Computed values

Task: estimate the r²SCAN, Reuss's bound at 300 K result for tetragonal hafnium titanium nitride (HfTiN) in #109.
Answer: r2SCAN Reuss-averaged bulk modulus at 300 K 179.6 GPa

Q: What does r2SCAN give for orthorhombic holmium platinum telluride (Ho5Pt2Te2) in #63 (temperature: 300) (remark: without scattering by electrons; metallic, and in good metals electrons carry most of the heat; the lattice part leaves out scattering by electrons, so may be too high)?
A: The lattice contribution to the thermal conductivity at 300 K, maximized over direction (Boltzmann equation, r2SCAN functional) is 1.42 W/(m·K), the mean κ_lat at 300 K with no phonon–isotope scattering (r2SCAN phonon BTE) is 1.07 W/(m·K), the a-axis lattice thermal conductivity at 300 K (r2SCAN, phonon BTE) is 1.42 W/(m·K), the lattice thermal conductivity along the b axis at 300 K (BTE, r2SCAN) is 0.99 W/(m·K) and the lattice thermal conductivity along the c axis at 300 K (BTE, r2SCAN) is 0.80 W/(m·K).

Task: estimate the r2SCAN result for the (100) surface of Sc6Al2O in Fm-3m.
Answer: surface energy 1.30 J m-2

Q: What does r²SCAN+rVV10, for the best-conducting or the mean polarisation give for hexagonal promethium mercury sulfide (Pm4HgS2) in #194 (remark: above a zero of ε1 at 0.39 eV that is too damped to count)?
A: The lowest plasmon resonance energy (max-conductivity or avg. polarization) is 12.78 eV.